With PW6B95-D3(BJ)//ωB97X-D3(BJ), we obtain for the gas-phase reaction Si(OCH3)3(CH2CH2CH3) + Si(NH2)4 → Si(NH2)(OCH3)2(CH2CH2CH3) + Si(NH2)3(OCH3) (second reactant: a molecular model of an amino group; surface modeled: silicon nitride) (remark: not checked against measurements) a 298 K reaction enthalpy of 1.7 kJ mol⁻¹.
Calculations on the gas-phase reaction SiCl3N(C(CH3)(NCH(CH3)2))(CH(CH3)2) → SiCl3N(C(CH3)(NCHCH3))(CH(CH3)2) + CH3 with CCSD(T)//PBE0-D3(BJ) (remark: not checked against measurements) yield a ΔH_298K of reaction of 324.8 kJ mol⁻¹.
With optB88-vdW//PBE0-D3(BJ), we obtain for the gas-phase reaction AlBr2Cl → AlBrCl + Br (remark: not checked against measurements) a ΔH_298K of reaction of 386.5 kJ mol⁻¹.
Calculations on the gas-phase reaction Ru(CH2CHCHCH2)(PhEt) → Ru(CH2CHCHCH2) + PhEt (PhEt: ethylbenzene) with rev-vdW-DF2//PBE0-D3(BJ) (remark: not checked against measurements) yield a ΔH_298K of reaction of 308.5 kJ mol⁻¹.
Calculations on the gas-phase reaction AsH2(tBu) + HF → AsH2F + isobutane with CCSD(T)//PBE0-D3(BJ) yield a ΔH_298K for the reaction of -3.5 kJ mol⁻¹.
With CCSD(T)//ωB97X-D3(BJ), we obtain for the protonolysis reaction AlH(CH$_3$)$_2$(g) + HCl(g) → AlH(CH$_3$)Cl(g) + CH$_4$(g) a 298 K reaction enthalpy of -170.2 kJ mol⁻¹.
Calculations on the gas-phase reaction WH6 + NH3 → WH5(NH2) + H2 with ωB97M(2)//PBE0-D3(BJ) (remark: not checked against measurements) yield a ΔH_298K for the reaction of -114.5 kJ mol⁻¹.
Calculations on the gas-phase reaction H2O + Si(O)(OSiH3)2 → Si(OH)2(OSiH3)2 (second reactant: a molecular model of a silanone, which is an Si=O; surface modeled: silica) with ωB97M-V//ωB97X-D3(BJ) (remark: not checked against measurements) yield a 298 K reaction enthalpy of -298.3 kJ mol⁻¹, a reaction free energy ΔG at 100 °C and 1 bar of -246.4 kJ mol⁻¹, a reaction free energy ΔG at 200 °C and 1 bar of -232.7 kJ mol⁻¹, a reaction free energy ΔG at 300 °C and 1 bar of -219.2 kJ mol⁻¹ and a reaction free energy ΔG at 400 °C and 1 bar of -205.9 kJ mol⁻¹.
Calculations on the gas-phase silylation Co(CH2CHCH2)(CO)3 + SiH2Cl2 → Co(SiHCl2)(CO)3 + CH3CHCH2 with PW6B95-D3(BJ)//ωB97X-D3(BJ) (remark: not checked against measurements) yield a 298 K reaction enthalpy of 10.1 kJ mol⁻¹.
Calculations on the gas-phase reaction NiF2 + H2 → NiHF + HF with PBE0-D3(BJ) (remark: not checked against measurements) yield a ΔH_298K for the reaction of 82.1 kJ mol⁻¹ and an entropy change of the reaction at 298 K and 1 bar of 36 J/(mol K).
Calculations on the gas-phase reaction (CH3)3CNH2 → CH3C(CH2)CH3 + NH3 with RPBE//PBE0-D3(BJ) (remark: not checked against measurements) yield a ΔH_298K of reaction of 22.8 kJ mol⁻¹.
Calculations on the gas-phase reaction SiMe3(NC4H8) + H2O → SiMe3(OH) + pyrrolidine (NC4H8: pyrrolidino) with ωB97M-V//PBE0-D3(BJ) (remark: not checked against measurements) yield a ΔH_298K for the reaction of -37.9 kJ mol⁻¹, a ΔG$_{rxn}$ at 298 K and 1 bar of -46 kJ mol⁻¹, a ΔG$_{rxn}$ at 500 K and 1 bar of -53 kJ mol⁻¹ and a ΔG$_{rxn}$ at 700 K and 1 bar of -60 kJ mol⁻¹.
With PW6B95-D3(BJ)//ωB97X-D3(BJ), we obtain for TiBr$_4$ + SiCl$_4$ → TiBr$_3$Cl + SiBrCl$_3$ (gas-phase ligand exchange) (remark: not checked against measurements) a 298 K reaction enthalpy of 8.2 kJ mol⁻¹.
Calculations on the gas-phase reaction CH3OH → HCHO + H2 with optB88-vdW//PBE0-D3(BJ) (remark: not checked against measurements) yield a ΔH_298K of reaction of 75.7 kJ mol⁻¹.
Calculations on the gas-phase reaction IrO2 → Ir + O2 with PBE0-D3(BJ) (remark: not checked against measurements; spin-orbit coupling is treated only roughly) yield a ΔH_298K of reaction of 428.7 kJ mol⁻¹ and a Δ$_r$S(298 K, 1 bar) of 120 J/(mol K).
With CCSD(T)//PBE0-D3(BJ), we obtain for the gas-phase reaction SiCl3(NEtMe) → SiCl3(NHMe) + C2H4 (remark: not checked against measurements) a ΔH_298K for the reaction of 74.3 kJ mol⁻¹.